DFT results

## RuCl2(CO)3* on O-precovered Ru(0001), 7.9 O nm⁻², cell cross-section 1.02 nm^2
RPBE//rev-vdW-DF2 results
remark: the same calculation in rev-vdW-DF2 missed its lab check on clean surfaces; an adsorbed state may be short-lived; it may split as it lands
change in E_ads with respect to the pristine surface (positive = less strongly bound): 2.36 eV

## chemisorbed O atom on cyclopentadienyl-modified Ir(211) (1.6 ligands/nm²), cell cross-section 1.82 nm^2
optB88-vdW//rev-vdW-DF2 results
remark: the same calculation in rev-vdW-DF2 missed its lab check on clean surfaces; the clean surface's cell may differ in width
change in E_ads with respect to the pristine surface (positive = less strongly bound): 0.01 eV

## SiH3CH3 on the Co/Si-terminated (100) surface of CoSi at an initial CH3 coverage of 6.8 nm⁻², cell cross-section 1.17 nm^2
optB88-vdW//rev-vdW-DF2 results
remark: the same calculation in rev-vdW-DF2 missed its lab check on clean surfaces; it may split as it lands
change in E_ads with respect to the pristine surface (positive = less strongly bound): 0.66 eV

## Rh(EtCp)(cod) adsorbed on Rh(211) precovered with 7.9 O per nm², 1.78 nm² cell, cod: 1,5-cyclooctadiene
r2SCAN+rVV10//rev-vdW-DF2 results
remark: the same calculation in rev-vdW-DF2 missed its lab check on clean surfaces; an adsorbate's ring lies on the surface, and has nearly left its metal; an adsorbed state may be short-lived; the clean surface was searched harder than the layer; the slab's lower magnetic state isn't used; it binds differently on the clean surface
change in E_ads with respect to the pristine surface (positive = less strongly bound): 2.01 eV

## (CH3)2NNH2/Mo(110) with 2.3 EtCp nm⁻² preadsorbed, cell cross-section 1.75 nm^2
RPBE//rev-vdW-DF2 results
remark: the same calculation in rev-vdW-DF2 missed its lab check on clean surfaces; the clean surface's cell may differ in width
change in E_ads with respect to the pristine surface (positive = less strongly bound): 1.13 eV